1. Ta2V4O9 [P-1]: r2SCAN+U density 7.03 g/cm³, ΔE vs. competing phases 23 meV/atom
2. AgGaSnSiP₄ [Pc, monoclinic]: r2SCAN meta-GGA density 4.35 g/cm³, ΔE vs. competing phases 29 meV/atom, cohesive energy Ec 3.60 eV/atom
3. Ca2ZnAs2 [Pm]: r2SCAN meta-GGA density 4.22 g/cm³, ΔE vs. competing phases 27 meV/atom, cohesive energy Ec 3.41 eV/atom
4. As₄S₃ [R3, rhombohedral]: r2SCAN+rVV10 density 3.27 g/cm³, ΔE vs. competing phases 53 meV/atom, cohesive energy Ec 3.15 eV/atom; vs experiment: As4S3 (dimorphite I, Pnma): density 3.51 g/cm³
5. potassium carbide (KC₆) [P6/mmm, hexagonal]: r2SCAN meta-GGA density 2.17 g/cm³, ΔE vs. competing phases 8 meV/atom, cohesive energy Ec 6.69 eV/atom, N(EF) 0.24 per eV per atom
6. copper gallium chloride (CuGaCl₄) [P-42c, tetragonal]: r2SCAN+D4 density 3.18 g/cm³, ΔE vs. competing phases -33 meV/atom
7. CaPt2AuO6 [Cmmm]: r2SCAN meta-GGA density 9.75 g/cm³, ΔE vs. competing phases 58 meV/atom, cohesive energy Ec 4.48 eV/atom, N(EF) 0.23 per eV per atom
8. MgAl2S4 [I-4]: r2SCAN meta-GGA density 2.21 g/cm³, ΔE vs. competing phases 7 meV/atom, cohesive energy Ec 4.35 eV/atom
9. K₂CuVSe₂S₂ [Fdd2, orthorhombic]: r2SCAN meta-GGA density 3.25 g/cm³, ΔE vs. competing phases 19 meV/atom, cohesive energy Ec 3.77 eV/atom
10. Pd₃CuZn₄ intermetallic [P4/mmm, tetragonal], spin polarization neglected: r2SCAN meta-GGA density 9.86 g/cm³, cohesive energy Ec 3.22 eV/atom, N(EF) 0.265 per eV per atom
11. Al7BN8 [P3m1]: r2SCAN meta-GGA density 3.30 g/cm³, ΔE vs. competing phases 124 meV/atom, cohesive energy Ec 5.83 eV/atom
12. CrTiTaO6 [P312]: r2SCAN meta-GGA density 6.70 g/cm³, ΔE vs. competing phases 27 meV/atom, cohesive energy Ec 6.66 eV/atom
13. Ni(BrO₃)₂ [Pa-3, cubic]: r2SCAN+U density 3.92 g/cm³, ΔE vs. competing phases 99 meV/atom
14. ordered Hf₀.₅Ti₀.₅BeSi [P-3m1, trigonal]: r2SCAN meta-GGA density 6.25 g/cm³, ΔE vs. competing phases 19 meV/atom, cohesive energy Ec 5.28 eV/atom, N(EF) 0.17 per eV per atom
15. La₃Ni intermetallic [Pnma, orthorhombic]: DFT (PBEsol) density 7.00 g/cm³, ΔE vs. competing phases 7 meV/atom, N(EF) 1.07 per eV per atom
16. aluminum vanadium oxide (AlVO₄) [I4₁md, tetragonal]: r2SCAN meta-GGA density 4.24 g/cm³, ΔE vs. competing phases 90 meV/atom, cohesive energy Ec 6.03 eV/atom